crystal	method	remark	result
single Ru atom adsorbed on clean TaC(100)	rev-vdW-DF2	the same calculation in r2SCAN+rVV10 missed its lab check on barriers	lowest hopping diffusion barrier 0.191 eV
lone Cu adatom on the Pt-alloyed Ta(110) surface, with Pt in 25% of top-layer sites	r2SCAN+rVV10	not checked against measurements; the added element's arrangement is assumed	lowest hopping diffusion barrier 0.492 eV
lone Ru adatom on the Ta-alloyed Cu(111) surface, with Ta in 25% of top-layer sites	PBEsol	not checked against measurements; the adatom is metastable, as it's lower once it enters or rearranges the surface; it may sink or react before it hops; the added element's arrangement is assumed	lowest hopping diffusion barrier 0.439 eV; adatom–surface atom exchange barrier, E$_{ex}$ 0.424 eV
Ru monomer on a monolayer of Ag strained pseudomorphically to Pt(111)	r2SCAN+rVV10	not checked against measurements; the slab's magnetism may be an artefact; the added element's arrangement is assumed	lowest hopping diffusion barrier 0.052 eV
a single Mo adatom on two layers of pseudomorphic Ag on Ru(0001)	RPBE	not checked against measurements; a lower route may have been missed; a lower site may have been missed; the adatom is metastable, as it's lower once it enters or rearranges the surface; the added element's arrangement is assumed	lowest hopping diffusion barrier 0.263 eV; adatom–surface atom exchange barrier, E$_{ex}$ 0.161 eV
isolated Ru(ads) on biaxially strained Rh(111) (ε = −3%, compressive)	r2SCAN+rVV10	not checked against measurements; the slab's magnetism may be an artefact	lowest hopping diffusion barrier 0.108 eV
single Ir adatom on 4H-SiC(0001), with one H on each top Si atom	rev-vdW-DF2	the same calculation in r2SCAN+rVV10 missed its lab check on barriers; the adatom is metastable, as it's lower once it enters or rearranges the surface; it may sink or react before it hops; it has partly or wholly broken a bond of the surface	lowest hopping diffusion barrier 0.274 eV
single Co atom adsorbed on the bare Ta-terminated θ-TaN(0001) surface	RPBE	the same calculation in r2SCAN+rVV10 missed its lab check on barriers; functionals disagree on its spin	lowest hopping diffusion barrier 0.248 eV
lone Cu adatom on the Ru-alloyed Mo(110) surface, with Ru in 25% of top-layer sites	r2SCAN+rVV10	not checked against measurements; the added element's arrangement is assumed	lowest hopping diffusion barrier 0.395 eV
single Ir adatom on the Ir_0.75In_0.25 surface alloy on Ir(111) (alloyed in the top layer only)	PBEsol	not checked against measurements; the added element's arrangement is assumed	lowest hopping diffusion barrier 1.038 eV; adatom–surface atom exchange barrier, E$_{ex}$ 1.223 eV
a single Ru adatom on W(110) with Mn in a quarter of its top layer	PBEsol	not checked against measurements; the added element's arrangement is assumed	lowest hopping diffusion barrier 0.921 eV
a single Cu adatom on bare RuO2(110)	rev-vdW-DF2	the same calculation in r2SCAN+rVV10 missed its lab check on barriers	lowest hopping diffusion barrier 0.285 eV; hopping diffusion barrier E$_{hop}$ along the next-easiest direction after the easiest 0.774 eV